Simulation summary

Compound	Case	Theory	Remark	Result
amorphous In-Ga-Zn oxide (In:Ga:Zn = 2:1:1)	In atom (bonded to 6 O at 2.10 to 2.23 Å), defect-free, quenched sample 4	r2SCAN meta-GGA	such values missed their lab check, which had only other elements; a learned potential made the glass; the sign means little, as η is near 1	quadrupole coupling C_Q of ¹¹⁵In -102 MHz; field-gradient asymmetry η 0.93
amorphous InGaZnO4 of low density (5.24 g/cm³)	In atom (bonded to 5 O; 3.45 Å from the defect) at an O vacancy holding two H (charge +2; as one H on metal and a hydroxyl; the missing O was bonded to 2 In and 1 Ga; nearest metals Ga at 1.8 Å, In at 2.3 Å, In at 2.4 Å, Ga at 3.2 Å and In at 3.4 Å)	LAK on r2SCAN geometries	such values missed their lab check, which had only other elements; a learned potential made the glass	quadrupole coupling C_Q of ¹¹⁵In 183 MHz
amorphous In-Ga-Zn oxide (In:Ga:Zn = 3:1:2)	In atom (neighbours O at 2.10, 2.20, 2.23, 2.24 and 2.25 Å; H at 1.96 Å; nearest metal Zn at 3.08 Å; 1.96 Å from the defect) at an O vacancy holding one H (charge -1; as H on metal; the missing O was bonded to 3 In; nearest metals In at 1.5 Å, In at 2.2 Å, Ga at 2.5 Å, In at 2.7 Å and In at 3.5 Å)	r2SCAN meta-GGA	such values missed their lab check, which had only other elements; a learned potential made the glass; it may ionize in a larger cell; metals trap two of the electrons, and in HSE06 such forms are almost never as stable as charge +1; includes a lasting rearrangement of the glass	quadrupole coupling C_Q of ¹¹⁵In -154 MHz; field-gradient asymmetry η 0.41
a-In–Ga–Zn–O with cation ratio In:Ga:Zn = 3:1:1	In atom (bonded to 5 O at 2.09 to 2.21 Å), defect-free, melt-quenched sample 4	LAK on r2SCAN geometries	such values missed their lab check, which had only other elements; a learned potential made the glass	quadrupole coupling C_Q of ¹¹⁵In 229 MHz
In2O3 (amorphous)	In atom (bonded to 6 O; to 5 O without the defect; 3.29 Å from the defect) at interstitial H (charge -1; as a hydroxyl; nearest metals In at 2.6 Å, In at 2.7 Å, In at 2.7 Å, In at 2.8 Å and In at 2.9 Å)	r2SCAN meta-GGA	such values missed their lab check, which had only other elements; a learned potential made the glass; it may ionize in a larger cell; metals trap two of the electrons, and in HSE06 such forms are almost never as stable as charge +1	quadrupole coupling C_Q of ¹¹⁵In -77 MHz; field-gradient asymmetry η 0.55
a-In–Ga–Zn–O with cation ratio In:Ga:Zn = 4:2:3	In atom (bonded to 5 O at 2.08 to 2.21 Å), defect-free, melt-quenched sample 5	r2SCAN with semicore states	such values missed their lab check, which had only other elements; a learned potential made the glass	quadrupole coupling C_Q of ¹¹⁵In -219 MHz
a-In–Ga–Zn–O with cation ratio In:Ga:Zn = 1:1:4	In atom (bonded to 5 O; 3.86 Å from the defect) at interstitial H (charge +1; as a hydroxyl; nearest metals Zn at 2.3 Å, Zn at 2.4 Å, Zn at 2.4 Å, In at 2.5 Å and Zn at 2.6 Å)	r2SCAN meta-GGA	such values missed their lab check, which had only other elements; a learned potential made the glass; includes a lasting rearrangement of the glass	quadrupole coupling C_Q of ¹¹⁵In 318 MHz; field-gradient asymmetry η 0.62
a-In–Ga–Zn–O with cation ratio In:Ga:Zn = 5:1:3	In atom (neighbours O at 2.05, 2.12 and 2.16 Å; H at 1.71 and 2.39 Å; nearest metal Zn at 2.99 Å; 1.71 Å from the defect) at an O vacancy holding two H (charge 0; as two H on metals; the missing O was bonded to 3 In and 1 Ga; nearest metals Ga at 1.9 Å, In at 2.3 Å, In at 2.3 Å, In at 2.4 Å and In at 3.5 Å)	HSE06 on r2SCAN geometries	such values missed their lab check, which had only other elements; a learned potential made the glass	quadrupole coupling C_Q of ¹¹⁵In -462 MHz; field-gradient asymmetry η 0.65
a-In–Ga–Zn–O with cation ratio In:Ga:Zn = 2:3:1	In atom (bonded to 4 O; 2.96 Å from the defect) at an O vacancy (charge 0; the missing O was bonded to 2 In and 1 Ga; nearest metals In at 2.2 Å, In at 2.3 Å, Ga at 2.9 Å, In at 3.0 Å and Zn at 3.4 Å)	r2SCAN meta-GGA	such values missed their lab check, which had only other elements; a learned potential made the glass; it may ionize in a larger cell	quadrupole coupling C_Q of ¹¹⁵In -197 MHz; field-gradient asymmetry η 0.56
a-In–Ga–Zn–O with cation ratio In:Ga:Zn = 2:2:1	In atom (bonded to 5 O at 2.10 to 2.26 Å), defect-free, melt-quenched sample 8	HSE06 on r2SCAN geometries	such values missed their lab check, which had only other elements; a learned potential made the glass	quadrupole coupling C_Q of ¹¹⁵In 204 MHz
a-In-Zn-O (cation ratio In:Zn = 5:1)	In atom (bonded to 5 O; to 6 O without the defect; 3.93 Å from the defect) at interstitial H (charge -1; as a hydroxyl; nearest metals In at 2.5 Å, In at 2.6 Å, In at 2.6 Å, In at 2.7 Å and In at 3.0 Å)	r2SCAN meta-GGA	such values missed their lab check, which had only other elements; a learned potential made the glass; it may ionize in a larger cell; metals trap two of the electrons, and in HSE06 such forms are almost never as stable as charge +1; includes a lasting rearrangement of the glass	quadrupole coupling C_Q of ¹¹⁵In 262 MHz; field-gradient asymmetry η 0.73
a-In–Ga–Zn–O with cation ratio In:Ga:Zn = 10:1:1	In atom (bonded to 5 O; 3.83 Å from the defect) at an O vacancy holding one H (charge +1; as H on metal; the missing O was bonded to 2 In and 1 Ga; nearest metals Ga at 2.0 Å, In at 2.4 Å, In at 2.7 Å, In at 3.1 Å and In at 3.3 Å)	HSE06 on r2SCAN geometries	such values missed their lab check, which had only other elements; a learned potential made the glass; the sign means little, as η is near 1	quadrupole coupling C_Q of ¹¹⁵In -95 MHz
a-In-Ga-O (cation ratio In:Ga = 1:1)	In atom (bonded to 6 O; to 5 O without the defect; 3.12 Å from the defect) at interstitial H (charge -1; as H on metal; nearest metals Ga at 1.8 Å, In at 2.0 Å, In at 2.7 Å, In at 3.1 Å and In at 3.4 Å)	r2SCAN meta-GGA	such values missed their lab check, which had only other elements; a learned potential made the glass; usually not the lowest form at this charge; includes a lasting rearrangement of the glass	quadrupole coupling C_Q of ¹¹⁵In -231 MHz; field-gradient asymmetry η 0.65
a-In–Ga–Zn–O with cation ratio In:Ga:Zn = 1:2:1	In atom (bonded to 6 O; 3.46 Å from the defect) at interstitial H (charge +1; as a hydroxyl; nearest metals Zn at 2.5 Å, Zn at 2.5 Å, Zn at 2.5 Å, Ga at 3.2 Å and Ga at 3.2 Å)	r2SCAN meta-GGA	such values missed their lab check, which had only other elements; a learned potential made the glass	quadrupole coupling C_Q of ¹¹⁵In -205 MHz; field-gradient asymmetry η 0.81
amorphous In-Ga-Zn oxide (In:Ga:Zn = 4:1:1)	In atom (bonded to 5 O at 2.13 to 2.17 Å), defect-free, quenched sample 1	r2SCAN with semicore states	such values missed their lab check, which had only other elements; a learned potential made the glass	quadrupole coupling C_Q of ¹¹⁵In 243 MHz
amorphous In-Ga-Zn oxide (In:Ga:Zn = 5:1:6)	In atom (bonded to 6 O; 2.24 Å from the defect) at interstitial H (charge -1; as a hydroxyl; nearest metals In at 2.2 Å, Zn at 2.4 Å, Zn at 2.5 Å, In at 2.5 Å and In at 2.9 Å)	HSE06 on r2SCAN geometries	such values missed their lab check, which had only other elements; a learned potential made the glass; metals trap two of the electrons, and in HSE06 such forms are almost never as stable as charge +1; includes a lasting rearrangement of the glass	quadrupole coupling C_Q of ¹¹⁵In 157 MHz
amorphous In-Ga-Zn oxide (In:Ga:Zn = 2:1:2)	In atom (bonded to 5 O at 2.08 to 2.20 Å), defect-free, quenched sample 3	r2SCAN meta-GGA	such values missed their lab check, which had only other elements; a learned potential made the glass	quadrupole coupling C_Q of ¹¹⁵In -167 MHz; field-gradient asymmetry η 0.58